Simulation summary

amorphous In-Ga-Zn oxide (In:Ga:Zn = 1:4:1), O atom (bonded to 1 In, 1 Ga and 1 Zn at 1.83 to 2.15 Å), defect-free, quenched sample 8 | r²SCAN with semicore states (remark: such values missed their lab check; a learned potential made the glass) | ¹⁷O NMR quadrupolar coupling parameter C_Q 5.03 MHz
am-Ga2O3, O atom (bonded to 3 Ga; 2.40 Å from the defect) at an O vacancy (charge 0; the missing O was bonded to 4 Ga; nearest metals Ga at 1.2 Å, Ga at 1.7 Å, Ga at 2.2 Å, Ga at 2.5 Å and Ga at 3.5 Å) | DFT (r2SCAN) (remark: such values missed their lab check; a learned potential made the glass) | ¹⁷O NMR quadrupolar coupling parameter C_Q 6.87 MHz | EFG tensor asymmetry 0.40
amorphous oxide of Ga and Zn in the atomic ratio 1:2, O atom (bonded to 4 Zn; 3.01 Å from the defect) at an O vacancy (charge +2; the missing O was bonded to 1 Ga and 3 Zn; nearest metals Zn at 2.1 Å, Ga at 2.3 Å, Zn at 2.5 Å, Zn at 2.7 Å and Zn at 2.9 Å) | LAK on r²SCAN geometries (remark: such values missed their lab check; a learned potential made the glass; includes a lasting rearrangement of the glass) | ¹⁷O NMR quadrupolar coupling parameter C_Q -1.74 MHz
amorphous oxide of In and Zn in the atomic ratio 1:5, O atom (bonded to 1 In and 3 Zn; 3.15 Å from the defect) at an O vacancy with one H 2.6 Å away (charge +1; as H on metal; the missing O was bonded to 1 In and 3 Zn; the metals nearest to the vacant site are Zn at 2.4 Å, Zn at 2.6 Å, Zn at 2.7 Å, In at 2.9 Å and Zn at 3.1 Å) | DFT (r2SCAN) (remark: such values missed their lab check; a learned potential made the glass; includes a lasting rearrangement of the glass) | ¹⁷O NMR quadrupolar coupling parameter C_Q -2.12 MHz | EFG tensor asymmetry 0.59
amorphous In-Ga-Zn oxide (In:Ga:Zn = 2:1:3), O atom (bonded to 3 In and 1 Zn at 2.01 to 2.27 Å), defect-free, quenched sample 6 | r²SCAN with semicore states (remark: such values missed their lab check; a learned potential made the glass) | ¹⁷O NMR quadrupolar coupling parameter C_Q 2.61 MHz
amorphous In-Ga-Zn oxide (In:Ga:Zn = 3:2:1), O atom (bonded to 1 In and 2 Ga; 3.94 Å from the defect) at an O vacancy with two H 2.1 and 4.1 Å away (charge +2; as one H on metal and a hydroxyl; the missing O was bonded to 1 In and 2 Ga; the metals nearest to the vacant site are Ga at 2.4 Å, In at 2.5 Å, Ga at 2.6 Å, In at 3.2 Å and In at 3.3 Å) | DFT (r2SCAN) (remark: such values missed their lab check; a learned potential made the glass) | ¹⁷O NMR quadrupolar coupling parameter C_Q 6.10 MHz | EFG tensor asymmetry 0.09
amorphous oxide of Ga and Zn in the atomic ratio 1:1, O atom (bonded to 1 Ga and 3 Zn; 3.12 Å from the defect) at interstitial H (charge +1; as a hydroxyl; nearest metals Zn at 2.4 Å, Zn at 2.4 Å, Zn at 2.4 Å, Zn at 2.7 Å and Ga at 2.7 Å) | HSE06 on r²SCAN geometries (remark: such values missed their lab check; a learned potential made the glass) | ¹⁷O NMR quadrupolar coupling parameter C_Q -3.31 MHz
amorphous oxide of In and Ga in the atomic ratio 1:2, O atom (bonded to 2 In and 2 Ga; 3.12 Å from the defect) at an O vacancy holding two H (charge +2; as one H on metal and a hydroxyl; the missing O was bonded to 2 In and 1 Ga; nearest metals Ga at 1.9 Å, In at 2.7 Å, Ga at 3.0 Å, Ga at 3.2 Å and In at 3.4 Å) | HSE06 on r²SCAN geometries (remark: such values missed their lab check; a learned potential made the glass) | ¹⁷O NMR quadrupolar coupling parameter C_Q 3.27 MHz
amorphous oxide of In and Zn in the atomic ratio 1:1, O atom (bonded to 4 In; 2.73 Å from the defect) at an O vacancy holding two H (charge 0; as two H on metals; the missing O was bonded to 2 In and 2 Zn; nearest metals Zn at 2.0 Å, In at 2.1 Å, Zn at 2.5 Å, In at 2.7 Å and In at 3.4 Å) | LAK on r²SCAN geometries (remark: such values missed their lab check; a learned potential made the glass; the structure isn't a minimum in HSE06) | ¹⁷O NMR quadrupolar coupling parameter C_Q -2.28 MHz
amorphous oxide of In and Zn in the atomic ratio 1:3, O atom (bonded to 4 Zn; 3.46 Å from the defect) at an O vacancy holding one H (charge +1; as H on metal; the missing O was bonded to 4 Zn; nearest metals Zn at 1.9 Å, Zn at 2.0 Å, Zn at 2.1 Å, Zn at 2.7 Å and Zn at 3.4 Å) | LAK on r²SCAN geometries (remark: such values missed their lab check; a learned potential made the glass) | ¹⁷O NMR quadrupolar coupling parameter C_Q -1.75 MHz
amorphous In-Ga-Zn oxide (In:Ga:Zn = 1:3:6), O atom (bonded to 1 In, 1 Ga and 2 Zn; 3.93 Å from the defect) at interstitial H (charge -1; as a hydroxyl; nearest metals Zn at 2.5 Å, Zn at 2.6 Å, In at 2.7 Å, In at 2.8 Å and In at 3.1 Å) | LAK on r²SCAN geometries (remark: such values missed their lab check; a learned potential made the glass; metals trap two of the electrons, and in HSE06 such forms are almost never as stable as charge +1) | ¹⁷O NMR quadrupolar coupling parameter C_Q 2.31 MHz
amorphous oxide of In and Ga in the atomic ratio 1:1, O atom (bonded to 2 In and 2 Ga; to 1 In and 2 Ga without the defect; 3.56 Å from the defect) at an O vacancy holding one H (charge -1; as H on metal; the missing O was bonded to 3 In and 1 Ga; nearest metals Ga at 1.9 Å, In at 2.4 Å, In at 2.6 Å, In at 2.7 Å and In at 3.1 Å) | DFT (r2SCAN) (remark: such values missed their lab check; a learned potential made the glass; it may ionize in a larger cell; metals trap two of the electrons, and in HSE06 such forms are almost never as stable as charge +1; includes a lasting rearrangement of the glass) | ¹⁷O NMR quadrupolar coupling parameter C_Q -3.88 MHz | EFG tensor asymmetry 0.49
amorphous In-Ga oxide (In:Ga = 1:5), O atom (bonded to 2 In and 2 Ga; 3.39 Å from the defect) at interstitial H (charge -1; as a hydroxyl; nearest metals Ga at 2.5 Å, Ga at 2.5 Å, Ga at 2.6 Å, Ga at 2.6 Å and Ga at 2.9 Å) | LAK on r²SCAN geometries (remark: such values missed their lab check; a learned potential made the glass; metals trap two of the electrons, and in HSE06 such forms are almost never as stable as charge +1; includes a lasting rearrangement of the glass) | ¹⁷O NMR quadrupolar coupling parameter C_Q -2.71 MHz
amorphous oxide of In and Zn in the atomic ratio 1:2, O atom (bonded to 1 In and 3 Zn; 3.54 Å from the defect) at interstitial H (charge -1; as a hydroxyl; nearest metals Zn at 2.5 Å, Zn at 2.7 Å, In at 2.8 Å, Zn at 2.8 Å and In at 3.1 Å) | DFT (r2SCAN) (remark: such values missed their lab check; a learned potential made the glass; it may ionize in a larger cell; metals trap two of the electrons, and in HSE06 such forms are almost never as stable as charge +1; includes a lasting rearrangement of the glass) | ¹⁷O NMR quadrupolar coupling parameter C_Q -1.65 MHz | EFG tensor asymmetry 0.48
amorphous oxide of Ga and Zn in the atomic ratio 5:1, O atom (bonded to 3 Ga at 1.83 to 1.88 Å), defect-free, quenched sample 4 | LAK on r²SCAN geometries (remark: such values missed their lab check; a learned potential made the glass) | ¹⁷O NMR quadrupolar coupling parameter C_Q 5.06 MHz
amorphous oxide of In and Zn in the atomic ratio 5:1, O atom (bonded to 4 In; 2.87 Å from the defect) at an O vacancy (charge 0; the missing O was bonded to 1 In and 2 Zn; nearest metals Zn at 1.6 Å, Zn at 1.6 Å, In at 1.8 Å, In at 3.1 Å and In at 3.6 Å) | DFT (r2SCAN) (remark: such values missed their lab check; a learned potential made the glass) | ¹⁷O NMR quadrupolar coupling parameter C_Q -1.49 MHz | EFG tensor asymmetry 0.88
amorphous oxide of In and Ga in the atomic ratio 3:1, O atom (bonded to 2 In and 1 Ga; 3.63 Å from the defect) at an O vacancy holding two H (charge +2; as one H on metal and a hydroxyl; the missing O was bonded to 3 In and 1 Ga; nearest metals Ga at 2.0 Å, In at 2.1 Å, In at 2.2 Å, In at 2.4 Å and In at 3.6 Å) | HSE06 on r²SCAN geometries (remark: such values missed their lab check; a learned potential made the glass) | ¹⁷O NMR quadrupolar coupling parameter C_Q 6.15 MHz
amorphous oxide of In and Zn in the atomic ratio 2:1, O atom (bonded to 2 In and 2 Zn; 2.74 Å from the defect) at an O vacancy with one H 4.4 Å away (charge -1; as H on metal; the missing O was bonded to 2 In and 2 Zn; the metals nearest to the vacant site are In at 1.8 Å, In at 2.0 Å, Zn at 2.2 Å, Zn at 3.2 Å and In at 3.5 Å) | LAK on r²SCAN geometries (remark: such values missed their lab check; a learned potential made the glass; the structure isn't a minimum in HSE06; it may ionize in a larger cell; metals trap two of the electrons, and in HSE06 such forms are almost never as stable as charge +1) | ¹⁷O NMR quadrupolar coupling parameter C_Q -1.73 MHz
InGaZnO4 (amorphous, quench rate = 3 K/ps), O atom (bonded to 2 In and 1 Ga at 1.83 to 2.07 Å), defect-free, quenched sample 6 | LAK on r²SCAN geometries (remark: such values missed their lab check; a learned potential made the glass) | ¹⁷O NMR quadrupolar coupling parameter C_Q 4.91 MHz
amorphous In-Ga-Zn oxide (In:Ga:Zn = 4:1:1), O atom (bonded to 4 In at 2.07 to 2.36 Å), defect-free, quenched sample 5 | LAK on r²SCAN geometries (remark: such values missed their lab check; a learned potential made the glass) | ¹⁷O NMR quadrupolar coupling parameter C_Q 2.76 MHz
amorphous oxide with a metal composition of In:Ga:Zn = 2:3:1, O atom (bonded to 2 In and 1 Zn; 3.78 Å from the defect) at interstitial H (charge -1; as a hydroxyl; nearest metals Zn at 2.3 Å, Ga at 2.5 Å, In at 2.7 Å, In at 3.0 Å and Ga at 3.1 Å) | LAK on r²SCAN geometries (remark: such values missed their lab check; a learned potential made the glass; it may ionize in a larger cell; metals trap two of the electrons, and in HSE06 such forms are almost never as stable as charge +1; includes a lasting rearrangement of the glass) | ¹⁷O NMR quadrupolar coupling parameter C_Q 4.16 MHz
amorphous oxide with a metal composition of In:Ga:Zn = 5:1:6, O atom (bonded to 2 In, 1 Ga and 1 Zn at 1.84 to 2.52 Å), defect-free, quenched sample 7 | LAK on r²SCAN geometries (remark: such values missed their lab check; a learned potential made the glass) | ¹⁷O NMR quadrupolar coupling parameter C_Q 3.03 MHz
amorphous oxide of Ga and Zn in the atomic ratio 2:1, O atom (bonded to 2 Ga and 1 Zn; to 3 Ga and 1 Zn without the defect; 2.59 Å from the defect) at an O vacancy (charge +2; the missing O was bonded to 2 Ga and 1 Zn; nearest metals Ga at 2.1 Å, Zn at 2.1 Å, Ga at 2.5 Å, Zn at 2.8 Å and Ga at 3.1 Å) | LAK on r²SCAN geometries (remark: such values missed their lab check; a learned potential made the glass; includes a lasting rearrangement of the glass) | ¹⁷O NMR quadrupolar coupling parameter C_Q 5.39 MHz
amorphous oxide with a metal composition of In:Ga:Zn = 2:1:1, O atom (bonded to 1 In and 2 Zn; 2.63 Å from the defect) at an O vacancy (charge 0; the missing O was bonded to 3 In and 1 Zn; nearest metals Zn at 1.5 Å, In at 2.1 Å, In at 2.1 Å, In at 2.6 Å and In at 3.5 Å) | LAK on r²SCAN geometries (remark: such values missed their lab check; a learned potential made the glass; it may ionize in a larger cell) | ¹⁷O NMR quadrupolar coupling parameter C_Q 3.00 MHz